DFT results

crystal  space group  system  method  remark  result
CoAs2O6  P-31m, trigonal  -  PBEsol+DMFT at 600 K  -  fractional character of one magnetic ion type at the poorer band-gap edge from DMFT 0.00 %
KNaCl2  R-3m  -  r2SCAN+rVV10  -  formation energy -2.2 eV/atom
CaHgZn2Te4  I-42m, tetragonal  -  HSE06 with spin-orbit coupling  -  difference between the direct and fundamental band gaps (HSE06+SOC) 0.00 eV; decrease in the HSE06 bandgap on including SOC 0.27 eV
CuZn2AlSe4  Cm  -  r2SCAN  -  mass density 5.02 g/cm³; formation energy ΔEcp relative to the most competing phases 27 meV atom⁻¹; cohesive energy (E_coh) 3.34 eV/atom
ZnSn2O5  Cmcm, orthorhombic  reaction: release_O2  the RPA on a reaction (on r2SCAN's orbitals, with some energies from r2SCAN)  from its rivals  energy required to liberate one O2 molecule at the RPA level 5.86 eV per molecule
Rb2CoPd2S4  C2/m  -  HSE06  -  formation energy -0.9 eV/atom
Ho2Fe3Al  R-3m, rhombohedral  -  r2SCAN  4f moments left out  net magnetic moment μ 0.0 μ_B/atom
Na5GaGe2  P2_1/m, monoclinic  -  r2SCAN  -  net magnetic moment μ 0.0 μ_B/atom